DFT results

At the DFT-r2SCAN level, Pd2K4S3O3 (Cm, no. 8) shows a formation enthalpy of -0.81 eV atom⁻¹. At the rev-vdW-DF2 level, ordered ScTe0.5Se0.5 (R3m, no. 160) (remark: doubtful: it includes the strain energy of another functional's geometry) shows a formation enthalpy of -1.44 eV atom⁻¹. According to DFT-HSE06, NbTaVC3 (P-3m1, no. 164) has a formation enthalpy of -0.63 eV atom⁻¹. According to DFT-PBEsol, Sc2ZrMg (Pmm2) has a formation enthalpy of 0.05 eV atom⁻¹. At the PET-MAD-S 1.6 (machine-learned potential) level, Ca3Au2 (P-3m1) shows a formation enthalpy of -0.68 eV atom⁻¹. According to DFT-r2SCAN, YInSe2 (R3m) has a formation enthalpy of -1.50 eV atom⁻¹. At the SevenNet-0 (machine-learned potential) level, Mg2LiNaB2N4 (C222, no. 21) shows a formation enthalpy of -0.87 eV atom⁻¹. According to DFT (LDA), Pd3VTi4 (P4/mmm, no. 123) (remark: doubtful: it includes the strain energy of another functional's geometry) has a formation enthalpy of -0.41 eV atom⁻¹. At the DFT-PBEsol level, InZr2N (R-3m, no. 166) shows a formation enthalpy of -1.19 eV atom⁻¹. According to vdW-DF-cx, AgRh2Zr (P4/mmm, no. 123) has a formation enthalpy of -0.52 eV atom⁻¹. According to AM05, Fe6GaGe (P4/mmm) (remark: doubtful: it includes the strain energy of another functional's geometry) has a formation enthalpy of -0.14 eV atom⁻¹. According to MACE-MPA-0 (machine-learned potential), PtOsCaSi2 (I-4m2, no. 119) has a formation enthalpy of -0.77 eV atom⁻¹. At the DFT (LDA) level, SnHfS4 (C2/c, no. 15) (remark: doubtful: it includes the strain energy of another functional's geometry) shows a formation enthalpy of -1.03 eV atom⁻¹. At the BEEF-vdW level, AlGaNP (P1) shows a formation enthalpy of -0.44 eV atom⁻¹. According to SG4, HfZr3CN3 (I4mm, no. 107) has a formation enthalpy of -1.69 eV atom⁻¹. According to DFT-PBEsol, ScRbGeCl6 (P312, no. 149) has a formation enthalpy of -1.74 eV atom⁻¹.